[r²SCAN] interstitial N hopping along the Σ5 (210)[001] symmetric tilt grain boundary in NiAl with the CsCl structure (remark: not checked against measurements): migration activation energy Ea,m parallel to [001] = 0.78 eV, migration activation energy Ea,m parallel to [1-20] = 1.76 eV, lowest-direction migration energy relative to bulk = 0.24 eV, migration barrier in the easiest direction minus the bulk's, plus the segregation energy = -1.51 eV
[transition-state theory on r²SCAN+rVV10] single Zn atom adsorbed on monolayer WSe2 (remark: this method missed its lab check on barriers; only a scale, as the barrier is under 3 kT): k_hop per path along the easiest direction (T = 25 °C) = 2.6e+11 s⁻¹, k_hop per path along the easiest direction (T = 100 °C) = 3e+11 s⁻¹, k_hop per path along the easiest direction (T = 250 °C) = 3.7e+11 s⁻¹, k_hop per path along the easiest direction (T = 400 °C) = 4.1e+11 s⁻¹
[PBEsol on HSE06 geometries] tetragonal SrTiO3 (I4/mcm), Cr on Ti's site, charge -1, spin 3/2, about C1 symmetry, nucleus: Ti with 6 O at 1.86 to 2.05 Å, 3.84 Å from the atom with the most spin, mean of 3 alike (remark: hardly checked against measurements for such a metal; some of the distortion may be the host's own; its structure isn't quite that of the measured centre): ⁴⁷Ti isotropic hyperfine coupling constant = 1.27 MHz, dipolar hyperfine constant T for ⁴⁷Ti (A∥ = a_iso + 2T) = -0.07 MHz
[r²SCAN+rVV10] non-crystalline As2Se3, one NH3 molecule, guest at the saddle point, in the migration bottleneck of one glass model, centred 2.41 Å from the nearest atom before gas insertion, tightest contact H to Se 2.35 Å (remark: a learned potential made the glass; a lower path may be missing): 7th highest harmonic frequency from the guest-only partial Hessian = 490 1/cm, 8th highest harmonic frequency from the guest-only partial Hessian = 420 1/cm, 9th highest harmonic frequency from the guest-only partial Hessian = 280 1/cm, 10th highest harmonic frequency from the guest-only partial Hessian = 250 1/cm, 11th highest harmonic frequency from the guest-only partial Hessian = 210 1/cm
[rev-vdW-DF2] CH3 adsorbed on Ni-terminated δ-Ni2Si(100) (axes b < a < c) precovered with 7.6 CH3 per nm², in-plane cell area 1.05 nm² (remark: the layer rearranges into a higher form than its reference, and a lower one may exist; the search may have missed a lower arrangement of the layer): closest C(ads)–Si(surf) contact = 1.95 Å, closest C(ads)–Ni(surf) contact = 2.31 Å, maximum C-H bond length within the adsorbate = 1.12 Å
[r²SCAN on r²SCAN+rVV10 geometries] non-crystalline Sc2O3, one Ne atom, diffusion bottleneck in a single cell, its center 2.14 Å from the closest atom of the guest-free glass, closest contact d(Ne–Sc) = 2.31 Å (remark: not checked against measurements; a learned potential made the glass; bonds of the glass change; the gas only turns or shifts at the saddle): activation energy for permeation, from the gas phase to the top of the easiest path through the glass = 2.72 eV, percolation barrier for diffusion through the glass, measured from the deepest site = 1.50 eV
[r²SCAN+rVV10] bilayer of GaSe-type GaInSe2 (Se-In-Ga-Se from the bottom) on SnSe2 with its upper layer shifted 5/12 of the cell's long diagonal from AbC CbbC stacking, bottom-to-top lettering, capital letters mark anions, one common strained lattice for all layers, AbC AccA registry at 1/3 (remark: not checked against measurements): energy relative to AbC AccA stacking = 9.72 meV per unit cell, interlayer spacing d (between the facing atomic planes) = 3.231 Å, change in electrostatic potential from the bottom vacuum to the top vacuum = 321.4 mV
[r²SCAN+rVV10 with HSE06 band edges] Mg3CdTe4 (P-43m), interstitial B, an ordered alloy, in the growth that favours it most, with chemical potentials relative to the elements of 0 eV for B (remark: a lower state may be missing; an unsure finite-size correction; not checked against measurements): formation energy at the VBM for charge state +3 = 1.27 eV
[DD-RSH-CAM] MgZnSe2 (P-4m2), Co on Zn's site, an ordered alloy (remark: this method missed its lab check): sole stable charge state = 0.00 e
[harmonic transition-state theory on optB88-vdW//rev-vdW-DF2] the reaction HfH(NH)Cl* → HfHCl* + NH* on Hf/N-terminated HfN(100) (remark: the same calculation in rev-vdW-DF2 missed its lab check on barriers): lg(k_fwd/s⁻¹) at 200 °C = -11.3, lg(k_fwd/s⁻¹) at 300 °C = -7.0, lg(k_fwd/s⁻¹) at 400 °C = -4.0, base-10 logarithm of the per-site reverse rate constant in s⁻¹ at 300 °C and unit coverages = 7.9
[r²SCAN+rVV10] BPSG (Si28B6P4O75 model, Si:B:P = 14:3:2), reaction B-O + HBr → B-Br + H-O of one molecule with one B-O bond, one reaction site chosen for a low transition state: 1.38 Å bond, attacked B 3-fold coordinated by O, leaving O linked to 1 B and 1 Si at 127° from the bond (remark: not checked against measurements; the glass is a bond-switching model): E(pre-reaction complex) − E(empty glass) − E(free molecule) = -0.54 eV
[r²SCAN] O vacancy with added H near the interface of amorphous SiO2 on β-Ga2O3(-201), 1.0 Å into β-Ga2O3 from interface 1 (remark: one site in one model; a nearby site is lower; a lower state of another sort isn't counted; the passivant doesn't stay bonded at the defect; its depth differs with its charge; not checked against measurements): passivation reaction energy (negative if exothermic) exchanging atoms with H2 molecules (Fermi level at mid-gap of β-Ga2O3) = -1.85 eV
[HSE06 on r²SCAN geometries] amorphous indium zinc oxide with an atomic In:Zn ratio of 2:1, O atom (bonded to 3 In; 3.79 Å from the defect) at interstitial H (charge -1; as H on metal; nearest metals Zn at 1.6 Å, Zn at 1.8 Å, Zn at 2.9 Å, In at 2.9 Å and In at 3.1 Å) (remark: such values missed their lab check; a learned potential made the glass; usually not the lowest form at this charge): C_Q(¹⁷O) = 2.78 MHz
[HISS] monoclinic zirconia, substitutional Cl on the O site, O site with Zr coordination number 3 and average bond distance 2.09 Å, supercell moment 1 μB for charge +2, 0 μB for charge +1 (remark: one charge is never the lowest (negative U); the host also self-traps holes; such values missed their lab check): E_abs for hole photoemission to the valence band from q = +2 (vertical) = 2.40 eV
[LAK on r²SCAN geometries] amorphous gallium zinc oxide with an atomic Ga:Zn ratio of 1:1, O atom (neighbours Ga at 1.82 Å (which has 4 O), Ga at 1.83 Å (4 O), Zn at 2.05 Å (3 O); 2.93 Å from the defect) at an O vacancy holding two H (charge 0; as two H on metals; the missing O was bonded to 2 Ga and 1 Zn; nearest metals Ga at 1.7 Å, Ga at 2.0 Å, Zn at 2.4 Å, Zn at 3.0 Å and Zn at 3.3 Å) (remark: such values missed their lab check; a learned potential made the glass): C_Q(¹⁷O) = 5.15 MHz, quadrupolar asymmetry parameter ηQ = 0.66
[DD-PBE0 on HSE06 geometries] rock salt magnesium oxide, substitutional Pt on the Mg site, charge +1, spin 1/2, about D4h symmetry, nucleus: Mg with 6 O at 2.02 to 2.11 Å, 4.28 Å from the atom with the most spin, mean of 2 alike (remark: the isotropic part lacks core polarization): ²⁵Mg Fermi contact term a_iso = -5.04 MHz, axial component b of the ²⁵Mg hyperfine tensor (A∥ = A_iso + 2b) = -0.60 MHz